Simulation summary

Cr2Co (I4/mmm), neutral Cr vacancy, 27-atom cell, Co-rich | HSE06 (remark: doubtful: it includes the strain energy of another functional's geometry) | formation energy E_f 3.68 eV
Cu₂AgNi (P4/mmm), Ni(Cu)× center, relative to the pure elements, supercell of 32 atoms | MACE-MPA-0 (machine-learned potential) (remark: doubtful: it relaxed to a cell whose proportions differ from the given one's by over 8%) | formation energy E_f 0.19 eV
VBa₂N₃ (Cmcm), Vac(Ba)× center, relative to the pure elements, supercell of 36 atoms | r²SCAN+rVV10 | formation energy E_f 5.01 eV
Sr (Im-3m), neutral O interstitial, 32-atom cell, from the pure elements | MACE-MPA-0 (machine-learned potential) | formation energy E_f -5.35 eV
Ni₃Pt₄Mo (C2/m), Pt(Ni)× center (next to 4 Ni and 8 Pt), relative to the pure elements, supercell of 32 atoms | r2SCAN | formation energy E_f 0.07 eV
Al3PAsSb (P3m1), neutral As vacancy (site 2 of 2), 48-atom cell, from the pure elements | LDA (remark: doubtful) | formation energy E_f 3.47 eV
Ga3Al4P7 (R3), neutral Al interstitial, 28-atom cell, from the pure elements | PBEsol | formation energy E_f 3.51 eV
ScIn5N6 (P3m1), neutral In vacancy (site 5 of 5), 36-atom cell, from the pure elements | PBEsol | formation energy E_f 6.69 eV
ZnCu₂Zr₂ (P4/mbm), V(Zr)× center, relative to the pure elements, supercell of 30 atoms | r2SCAN | formation energy E_f 2.83 eV
CaAu4Al8Si (P4mm), neutral Au vacancy (site 1 of 4), 28-atom cell, from the pure elements | r2SCAN | formation energy E_f 3.01 eV
AlLuMgO₄ (R3m), Mg(Al)× center, relative to the pure elements, supercell of 28 atoms | r2SCAN | formation energy E_f 3.10 eV
CuY₂Se (R3̄m), V(Cu)× center, relative to the pure elements, supercell of 28 atoms | PET-MAD-S 1.6 (machine-learned potential) | formation energy E_f 0.25 eV
GaFeZr₄ (P4/mcc), Gaᵢ× center, relative to the pure elements, supercell of 24 atoms | MACE-MPA-0 (machine-learned potential) | formation energy E_f 0.56 eV
In3Sn (P4/mmm), neutral Sn vacancy, 32-atom cell, In-rich | LDA (remark: doubtful) | formation energy E_f 0.39 eV
GaPd₁₄Cr (P4/mmm), V(Pd)× center (site 2 of 5), relative to the pure elements, supercell of 32 atoms | HSE06 (remark: doubtful: it includes the strain energy of another functional's geometry) | formation energy E_f 1.28 eV
Sn₃GeO₈ (Cm), Geᵢ× center, relative to the pure elements, supercell of 36 atoms | PET-OMat-S+D3(BJ) (machine-learned potential) (remark: doubtful: a label or description may not fit the structure that was computed) | formation energy E_f 0.00 eV